Computed values

- Ca2YPt (space group Amm2): r²SCAN width of hyperbolic range 0.00 eV, mean interband ε2 from 800 to 2500 nm 38
- hexagonal Mn4ZnC2As (space group P-6m2): r²SCAN mean Bader basin volume (Mn) 9.5 Å³, mean Bader basin volume (Zn) 16.2 Å³, mean Bader basin volume (C) 9.9 Å³, mean Bader basin volume (As) 16.7 Å³
- orthorhombic magnesium aluminum titanium sulfide MgAlTiS4 (space group Imma): r²SCAN elastic constant (C11) 140 GPa, elastic constant (C12) 38.3 GPa, elastic constant (C13) 69.2 GPa, elastic constant (C22) 138 GPa, elastic constant (C23) 72.5 GPa, elastic constant (C33) 116 GPa
- monoclinic Tl2MoI2Cl4 (space group C2/m): r2SCAN+U+rVV10 mean electron mass 2.40 m_e
- cubic barium strontium niobium oxide BaSr7Nb8O24 (space group Pm-3m): r²SCAN interband ε2 (3 eV) 0.71, interband ε2 (5 eV) 1.4
- rhombohedral Na4Zr2Ge3O12 (space group R-3c): r²SCAN field gradient Vzz (Zr) 4.12 ×10²¹ V/m², field gradient's asymmetry (Zr) 0.00, quadrupole coupling size (Zr) 17.5 MHz, highest NQR line (Zr) 5.26 MHz, field gradient Vzz (Ge) 2.60 ×10²¹ V/m², field gradient's asymmetry (Ge) 0.64
- SrAm3V4O16 (space group P-4m2): r²SCAN mean Bader charge (Sr) 1.65 e, mean Bader charge (Am) 2.35 e, mean Bader charge (V) 2.26 e, mean Bader charge (O) -1.11 e
- rhombohedral ordered In1.5Al0.5O3 (space group R-3): GW (G₀W₀@r2SCAN) calculated band gap 3.81 eV
- rhombohedral Ag2GaBi intermetallic (space group R-3m): r²SCAN volume 21.7 Å³/atom
- Rb2LiGeI5 (space group Cmc21): r2SCAN+rVV10 nearest neighbours (Li–I) 2.67 Å, nearest neighbours (Ge–I) 2.87 Å, nearest neighbours (Rb–I) 3.54 Å
- Ba3Pd4Cu4 (space group I-43m): r²SCAN mean Bader charge (Ba) 1.23 e, mean Bader charge (Pd) -0.64 e, mean Bader charge (Cu) -0.28 e
- tetragonal MgHf4Zr5 intermetallic (space group P4/mmm): r²SCAN plasma frequency 4.15 eV, rms Fermi velocity 3.67 ×10⁵ m/s, resistivity times mean free path 11.5 ×10⁻¹⁶ Ω m², lowest plasma frequency 2.81 eV, highest plasma frequency 4.68 eV, resistivity times mean free path along best axis 8.85 ×10⁻¹⁶ Ω m²
- monoclinic YbCoB5O10 (space group P21/c): r2SCAN+U nearest neighbours (B–O) 1.34 Å, nearest neighbours (Co–O) 2.04 Å, nearest neighbours (Yb–O) 2.22 Å
- hexagonal Y10Ge3As3 (space group P-62m): r²SCAN mean interband ε2 from 800 to 2500 nm 18
- monoclinic sodium plutonium iodide NaPuI4 (space group C2/m): r2SCAN+rVV10 shifted to the HSE06 gap refractive index at 589 nm (at 24° from a) 1.94, refractive index at 589 nm (at 6° from b) 1.99, refractive index at 589 nm (at 34° from c) 2.02
- K3Y2BiS6 (space group C2/m): r2SCAN shifted to the HSE06 gap + SOC refractive index at 589 nm (perpendicular to the ab plane) 2.36, refractive index at 589 nm (along b) 2.58, refractive index at 589 nm (along a) 2.58
- rhombohedral strontium zinc nickel oxide Sr3ZnNiO6 (space group R-3c): r2SCAN+U bulk modulus 128 GPa
- NbAgAu2 (space group P4/mmm): r²SCAN reflectance (450 nm) 46 %, reflectance (550 nm) 64 %, reflectance (633 nm) 66 %, reflectance (650 nm) 66 %
- Y2Ir2Cu (space group Immm): r²SCAN mean interband ε2 from 800 to 2500 nm 32
- tetragonal CsBr4Cl (space group I41/amd): r2SCAN+rVV10 mean electron mass 0.26 m_e
- monoclinic Ti4V2In5 intermetallic (space group P2/m): r²SCAN net moment 0.00 μB/atom
- orthorhombic manganese copper antimonide MnCuSb2 (space group Amm2): r²SCAN unscreened plasma energy of free electrons 6.85 eV, least unscreened plasma energy over polarisations 6.78 eV, lowest plasmon 16.08 eV, plasmonic quality −ε1/ε2 at 633 nm 0.55, sunlight absorbed by an opaque piece 31 %, daylight through a 10 nm film 23 %
- Zr6IrAu (space group I4/mmm): r²SCAN electrons per atom (filled shells, Zr 4d) 3.1, band centre from the Fermi level (filled shells, Zr 4d) -1.63 eV, electrons per atom (filled shells, Ir 5d) 8.0, band centre from the Fermi level (filled shells, Ir 5d) -3.07 eV, electrons per atom (filled shells, Au 5d) 9.5, band centre from the Fermi level (filled shells, Au 5d) -5.70 eV
- tetragonal YMg2Pt9 intermetallic (space group P4/mmm): r²SCAN absorption of a small sphere in water (400 to 700 nm) 12 μm²/μm³, absorption of a small sphere in water (700 to 1350 nm) 5.2 μm²/μm³